{"formula": "orthorhombic Hg2TeS", "sg": "Pna21, No. 33", "case": "(100) surface", "xc": "r2SCAN+rVV10", "surface energy [J/m2]": 0.27}
{"formula": "monoclinic InGaO3", "xc": "HSE06", "calculated band gap [eV]": 3.51, "observed": "band gap = 3.3 eV (β-Ga2O3 type, approximate)"}
{"formula": "tetragonal Ti2MoZn", "sg": "P4/mmm, No. 123", "case": "(110) surface", "xc": "r2SCAN", "work function [eV]": 4.49}
{"formula": "hexagonal AlHf4N3", "sg": "P63/mmc, No. 194", "case": "(10-12) surface", "xc": "r2SCAN+rVV10", "work function [eV]": 3.34}
{"formula": "Ta24W7Bi", "sg": "Fmmm", "xc": "r2SCAN", "density [g/cm³]": 17.13, "energy above competing phases [meV/atom]": 44, "cohesive energy [eV/atom]": 7.79, "states at Fermi level [per eV per atom]": 0.91}
{"formula": "hexagonal Sc3In", "case": "(30-31) surface", "xc": "r2SCAN", "work function [eV]": 3.66}
{"formula": "monoclinic MnFeB", "sg": "C2/m, No. 12", "case": "(011) surface", "xc": "r2SCAN", "surface energy [J/m2]": 2.44}
{"formula": "V3Ga2N", "sg": "P4132", "case": "(110) surface", "xc": "r2SCAN+rVV10", "surface energy [J/m2]": 2.16}